layered hexagonal (held flat) GaN with Be on 8.33% of the cation sites and Hf on 8.33% of the cation sites, stress-free, one quasi-random Ga40Be4Hf4N48 cell; r2SCAN+rVV10; effective number of nearest neighbors of N: 3.4; average bond distance of N to its bonded neighbors: 1.924 Å
hydroxylated (101) face of α-cristobalite SiO2 with 4.9 OH nm⁻² present as single silanols, band of the Si-O stretch of OH bonded to Si (one mode per cell) at the reacting site after the step O-SiMe3* + MgCp2 → O-Mg(C5H5)* + Si(C5H5)Me3 (earlier: SiMe3(NMe2) binds at O-H and loses NMe2 as HNMe2), lateral cell size 1.6 nm²; rev-vdW-DF2 (remark: not checked against measurements; the product may have lower forms); absolute IR intensity A per cell (E-field perpendicular to the surface): 54 km/mol
α-quartz GeO2, boron at an interstitial site (B_i), lowest-energy structure on the migration pathway; DFT-HSE06 (remark: depends on the cell's size; a rival form or path lies close; not checked against measurements); Ω_rel for q = +3 with EF at the valence-band maximum: -18.7 Å^3; relaxation volume (charge state +3, electron reservoir at the CBM): 8.2 Å^3
wurtzite ZnO [P63mc], defect pair of a lithium-for-zinc substitution and a copper-for-zinc substitution (Li_Zn–Cu_Zn), charge 0, spin 1, about Cs symmetry, nucleus: Zn with 4 O at 1.96 to 1.97 Å, 3.21 Å from the atom with the most spin, mean of 2 alike; DD-PBE0 on HSE06 geometries; CQ(⁶⁷Zn): 4.81 MHz; spin-up minus spin-down electron count in the atom's Voronoi cell: 0.004 electrons
Pt/Al(110) (single adatom); transition-state theory on PBEsol with r2SCAN+rVV10's prefactor (remark: the same calculation in r2SCAN+rVV10 missed its lab check on barriers; the adatom is metastable, as it's lower once it enters or rearranges the surface; the prefactor is assumed, and may be tenfold off); site-exchange rate per path with a top-layer atom, 25 °C: 14000 s⁻¹; site-exchange rate per path with a top-layer atom, 100 °C: 610000 s⁻¹; site-exchange rate per path with a top-layer atom, 250 °C: 4.5e+07 s⁻¹; site-exchange rate per path with a top-layer atom, 400 °C: 4.9e+08 s⁻¹
3C-GaP, defect pair of a silicon-for-gallium substitution and a magnesium-for-gallium substitution (Si_Ga–Mg_Ga), charge 0, Cs symmetry, local vibrational mode: the 2nd highest of 4 found about its light atoms; DFT-r2SCAN; harmonic vibrational frequency shift on substituting ³⁰Si for the defect's ²⁸Si: -8.2 1/cm
polar orthorhombic (Pca21) HfO2 with Y on 12.5% of the cation sites and compensating vacancies on 3.12% of the O sites, (111)-oriented film, ε = -2% (biaxial), one Hf28Y4O62 special quasirandom structure, monodomain, x1 along the long cell axis, x3 along P referenced to fluorite; DFT (LDA) (remark: not checked against measurements); second-order elastic constant C11: 407 GPa; second-order elastic constant C22: 413 GPa; second-order elastic constant C33: 411 GPa; second-order elastic constant C23: 154 GPa; second-order elastic constant C13: 155 GPa; second-order elastic constant C12: 180 GPa
bare GaN(10-10), O atom (bonded to O, and to Ga of the surface) of intact adsorbed O3, coverage 1.01 per nm²; r2SCAN+rVV10 (remark: at best metastable, as a reacted form is lower); interatomic distance between bonded O atoms: 1.42 Å; r(O_ads–Ga_surf): 1.85 Å; vertical position with respect to the top non-H surface atom prior to adsorption: 1.8 Å
Pd/Rh(111) (single adatom); DFT-PBEsol (remark: the same calculation in r2SCAN+rVV10 missed its lab check on barriers); hopping barrier along the easiest diffusion direction: 0.131 eV
single Ru adatom at the triangular-microfacet B-type step edge of Ru(0001), Ta-substituted at every third edge site; RPBE (remark: the added element's arrangement is assumed); adatom energy at the step bottom relative to the terrace: -0.543 eV
amorphous In-Zn mixed oxide with a molar In-to-Zn ratio of 1:1, Zn atom (bonded to 4 O at 1.93 to 2.08 Å), defect-free, melt-quenched sample 6; DFT-r2SCAN (remark: such values missed their lab check; a learned potential made the glass); nuclear quadrupole coupling constant C_Q of ⁶⁷Zn: -20.2 MHz; asymmetry parameter η of the electric field gradient tensor: 0.41
In-Ga-Zn oxide (amorphous, 5:1:3 metal atomic ratio), In atom (bonded to 6 O; 3.59 Å from the defect) at an O vacancy with one H 3.8 Å away (charge -1; as H on metal; the missing O was bonded to 1 Ga and 2 Zn; the metals nearest to the vacant site are In at 1.6 Å, In at 1.8 Å, Zn at 1.9 Å, Zn at 3.5 Å and In at 3.6 Å); LAK on r2SCAN geometries (remark: such values missed their lab check, which had only other elements; a learned potential made the glass; it may ionize in a larger cell; metals trap two of the electrons, and in HSE06 such forms are almost never as stable as charge +1); ¹¹⁵In quadrupolar coupling constant C_Q: -225 MHz
reaction [HfF4(H2O)4] + F⁻ ⇌ [HfF5(H2O)2]⁻ + 2 H2O in aqueous solution; LC-ωPBE-D3(BJ)/SMD//B3LYP-D4 with no outer waters (remark: the same calculation in ωB97M-V/SMD missed its lab check; the method's mean absolute error on like measurements is 10.4 log units); log K for binding at 25 °C: 20.7
single Sb adatom on clean α-Al2O3(0001); transition-state theory on rev-vdW-DF2 with r2SCAN+rVV10's prefactor (remark: the same calculation in r2SCAN+rVV10 missed its lab check on barriers); Γ_hop per path in the easiest direction at 25 °C: 6700 s⁻¹; Γ_hop per path in the easiest direction at 100 °C: 330000 s⁻¹; Γ_hop per path in the easiest direction at 250 °C: 2.8e+07 s⁻¹; Γ_hop per path in the easiest direction at 400 °C: 3.3e+08 s⁻¹
low-density amorphous InGaZnO4 (5.53 g/cm³), H atom (neighbours Ga at 1.66 Å (which has 3 O), In at 2.17 Å (3 O), In at 2.34 Å (5 O); nearest O at 2.54 and 2.73 Å) at an O vacancy holding one H (charge 0; as H on metal; the missing O was bonded to 2 In, 1 Ga and 1 Zn; nearest metals Ga at 1.8 Å, In at 2.0 Å, In at 2.5 Å, Zn at 2.6 Å and In at 3.2 Å); HSE06 on r2SCAN geometries (remark: a learned potential made the glass; this form is never the stable one in HSE06); spin-up minus spin-down s-electron count in the atomic PAW sphere: 0.024 electrons
VN [Fm-3m], in tension along [111], other stresses relaxed; DFT-r2SCAN (remark: in r2SCAN the structure is unstable, or nearly so, even before it's strained); dilatation at 15% applied strain in tension: 4.6 %; dilatation at 17.5% applied strain in tension: 5.6 %; dilatation at 20% applied strain in tension: 6.7 %; dilatation at 22.5% applied strain in tension: 7.9 %; dilatation at 25% applied strain in tension: 9.1 %; dilatation at 27.5% applied strain in tension: 10.3 %
amorphous In-Ga oxide (In:Ga = 1:1), O atom (bonded to 3 Ga; 3.21 Å from the defect) at an O vacancy holding two H (charge 0; as two H on metals; the missing O was bonded to 2 In and 1 Ga; nearest metals Ga at 1.7 Å, In at 2.2 Å, In at 2.2 Å, In at 3.6 Å and Ga at 3.7 Å); DFT-r2SCAN (remark: such values missed their lab check; a learned potential made the glass); C_Q (e²qQ/h) of ¹⁷O: 5.73 MHz; asymmetry parameter η of the electric field gradient tensor: 0.08
GaAs(100)-(2×2), ending in As-S pairs, recoil ejection of S from the surface, outward normal recoil of S (2 S-Ga, 1 S-As surface bonds, depth 0.35 Å below the top atom), cell area 1.28 nm², 0 K; r2SCAN+rVV10 on r2SCAN geometries (remark: not checked against measurements); single-point removal energy of neutral S with no geometry optimization: 6.07 eV
wurtzite Al0.67Sc0.33N(0001) film sandwiched between Ti-terminated TiN(111) electrodes under short-circuit conditions, 8 cation planes thick, ordered alloy with zigzag chains of the rarer cation, rock-salt TiN strained to fit the film, single domain, with 1/3 O added for each outermost cation at its top interface, at the bottom electrode; LDA on r2SCAN+rVV10 geometries (remark: the same calculation in r2SCAN+rVV10 missed its lab check; the electrode is strained by up to 5.6%; an interface reacted; sensitive to spin; carriers spilled into the film in r2SCAN+rVV10, so barriers and fields reflect a pinned band edge, not the interface; includes any change in the interface's bonding); change in the interfacial barrier EC − EF on ferroelectric switching (P away from minus toward the electrode): -1.04 eV
Mn_4 on bare Si(100)-p(2×2) featuring buckled surface dimers, no passivation, best structure from the search, no reaction with the substrate; DFT-PBEsol (remark: the same calculation in r2SCAN+rVV10 missed its lab check; includes a change of depth between the clusters; its magnetic state differs between methods; the flat form isn't level); fragmentation energy into adsorbed clusters of 2 and 2 atoms: 0.90 eV
In-Ga-Zn oxide (amorphous, 3:2:1 metal atomic ratio), Ga atom (bonded to 5 O; 3.65 Å from the defect) at an O vacancy holding one H (charge -1; as H on metal; the missing O was bonded to 2 In and 2 Ga; nearest metals Ga at 1.6 Å, In at 2.1 Å, Ga at 2.2 Å, In at 2.8 Å and Zn at 3.4 Å); DFT-r2SCAN (remark: such values missed their lab check; a learned potential made the glass; it may ionize in a larger cell; metals trap two of the electrons, and in HSE06 such forms are almost never as stable as charge +1; the sign means little, as η is near 1); ⁷¹Ga quadrupole coupling C_Q (eQV_zz/h): -6.1 MHz; asymmetry parameter η of the electric field gradient tensor: 0.94
hexagonal La2O3 [P-3m1], defect pair of an oxygen vacancy defect and an aluminum-for-lanthanum substitution (v_O–Al_La), charge -1, spin 1/2, on the O site with 4 La at a mean 2.39 Å, about Cs symmetry, nucleus: La with 7 O at 2.36 to 2.77 Å, 4.01 Å from the atom with the most spin, mean of 2 alike; DD-PBE0 on HSE06 geometries; spin-up minus spin-down electron count in the atom's Voronoi cell: 0.003 electrons
cubic Sc2O3 [Ia-3], defect pair of a zirconium-for-scandium substitution and an aluminum-for-scandium substitution (Zr_Sc–Al_Sc), ground-state structure at each charge state q; DFT-HSE06 (remark: not checked against measurements); Ω_rel for q = +1 with EF at the valence-band maximum: -6.7 Å^3; relaxation volume (charge state +1, electron reservoir at the CBM): -5.4 Å^3; minimum dE_f/dε over defect orientations for biaxial tensile strain in the (001) plane, q = +1, EF at the VBM: 85 meV/%; maximum dE_f/dε over defect orientations for biaxial tensile strain in the (001) plane, q = +1, EF at the VBM: 88 meV/%; lowest slope of formation energy vs. tensile strain among defect orientations, uniaxial stress along [110], charge +1, Fermi level at the valence band maximum: 25 meV/%; upper limit over orientations of the formation energy vs. tensile strain slope, uniaxial stress along [110], charge +1, Fermi energy at the valence band edge: 40 meV/%
ScBr3(ads) on (Al,Sc)-terminated Al3Sc(111) with H preadsorbed at 10.3 nm⁻², simulation cell of 1.16 nm² in the surface plane; r2SCAN+rVV10//rev-vdW-DF2 (remark: the same calculation in rev-vdW-DF2 missed its lab check on clean surfaces); chemisorption or physisorption energy (negative if bound): -2.67 eV; change in adsorbate binding energy from the clean surface (positive = weakened, negative = strengthened): 0.69 eV